bare Ru(0001), reaction HfCl4 → HfCl3* + Cl* at a full inhibitor layer of thiophene (bound by thiophene → C4H4S*; 2.5 per nm²), 1.57 nm² cell / r²SCAN+rVV10 (remark: not checked against measurements; an unconfirmed saddle) / E_TS − E(separated reactants): -0.99 eV / barrier height measured from the adsorbed state: 0.12 eV / transition-state destabilization by the inhibitor (positive if raised), inhibited minus uninhibited surface at their respective best sites: 1.83 eV
amorphous Al2O3 surface with an OH density of 7.2 nm⁻², reaction O-H* + Mo(MeCp)(CO)2(NO) → O-Mo(CO)2(NO)* + MeCpH (Mo(MeCp)(CO)2(NO) = dicarbonyl(methylcyclopentadienyl)(nitrosyl)molybdenum) at a full inhibitor layer of acetylacetone (enol) (bound by Hacac + OH* → C5H7O2* + H2O; 3.6 per nm²), less one molecule per cell,, A = 1.11 nm² per cell / HSE06-D3(BJ)//r²SCAN+rVV10 (remark: not checked against measurements; one patch of a glass that a learned potential made; the slab has a lower form) / E_TS − E(separated reactants): 1.41 eV / barrier height measured from the adsorbed state: 2.08 eV / transition-state destabilization by the inhibitor (positive if raised), inhibited minus uninhibited surface at their respective best sites: 1.20 eV / ΔE, separated reactants → adsorbed products: 0.87 eV / ΔE_rxn (separated reactants → separated products): 0.81 eV
amorphous hydrogenated silicon carbonitride (a-SiCN:H) containing 21 at.% hydrogen (Si46N32C26H28 model), reaction Si-C + H2O → Si-OH + H-C of one molecule with one Si-C bond, one representative 2.08 Å bond forming angles of 93°, 120° and 138° at C, with 1 H, 1 N and 2 C substituents on the attacked Si and 1 H and 3 Si on the leaving C / rev-vdW-DF2 on r²SCAN+rVV10 geometries (remark: barely checked against measurements; the glass is a bond-switching model; this glass's gap and easiest reactions may be those of defects; probably about 0.2 eV too low, to judge by coupled cluster on molecules) / energy of the transition state with respect to the separated reactants (free molecule and glass): 1.50 eV / E_act with respect to the molecule's most favorable state next to the bond: 1.15 eV
amorphous TiO2 surface with an OH density of 4.1 nm⁻², reaction [C2H3O2]* + Ru(tmm)(CO)3 → [C2H3O2]Ru(tmm)(CO)2* + CO (Ru(tmm)(CO)3 = tricarbonyl(trimethylenemethane)ruthenium) at a full inhibitor layer of acetic acid (bound by AcOH + OH* → C2H3O2* + H2O; 4.1 per nm²), less one molecule per cell,, A = 1.46 nm² per cell / r²SCAN+rVV10 (remark: not checked against measurements; an unconfirmed saddle; one patch of a glass that a learned potential made) / E_TS − E(separated reactants): 1.23 eV / barrier height measured from the adsorbed state: 2.02 eV
amorphous HfO2 with 6.7 OH per nm², reaction SiMe2(nBu)(NMe2) → SiMe2(nBu)* + NMe2* (SiMe2(nBu)(NMe2) = butyl(dimethylamino)dimethylsilane), 1.19 nm² cell / HSE06-D3(BJ)//r²SCAN+rVV10 (remark: r2SCAN+rVV10 missed its lab check on barriers; a lower path may exist; one patch of a glass that a learned potential made) / E_TS − E(separated reactants): 0.18 eV
amorphous SiO2 with 4.1 OH per nm², reaction O-H* + Hf(OtBu)4 → O-Hf(OtBu)3* + tBuOH (Hf(OtBu)4 = tetrakis(tert-butoxo)hafnium) at a full inhibitor layer of bis(dimethylamino)dimethylsilane (bound by SiMe2(NMe2)2 + H* → SiC4H12N* + C2H7N; 2.1 per nm²), less one molecule per cell,, 1.45 nm² cell / HSE06-D3(BJ)//r²SCAN+rVV10 (remark: not checked against measurements; one patch of a glass that a learned potential made; the reference layer relaxed to a lower form; the slab has a lower form) / E_TS − E(separated reactants): -0.48 eV / ΔE, separated reactants → adsorbed products: -0.87 eV / ΔE_rxn (separated reactants → separated products): -0.73 eV
TiN(100) (clean surface), reaction Ru(EtCp)2 → C14H17Ru* + H* (by C-H scission, on the surface's metal atoms; Ru(EtCp)2 = bis(ethylcyclopentadienyl)ruthenium), A = 1.16 nm² per cell / r²SCAN+rVV10 (remark: this method missed its lab check on barriers; crowded by its periodic images) / E_TS − E(separated reactants): 0.33 eV
porous organosilicate glass (SiCOH) with a CH3:Si ratio of 2:3 (Si27C18O45H54 model), reaction Si-O + NH3 → Si-NH2 + H-O of one molecule with one Si-O bond, scission of one 1.64 Å bond chosen for its low-lying transition state, with 3 O and 1 C around the attacked silicon and 2 Si subtending 128° at the leaving oxygen / r²SCAN+rVV10 (remark: barely checked against measurements; the glass is a bond-switching model; probably about 0.2 eV too low, to judge by coupled cluster on molecules) / energy of the transition state with respect to the separated reactants (free molecule and glass): 0.95 eV / E_act with respect to the molecule's most favorable state next to the bond: 1.10 eV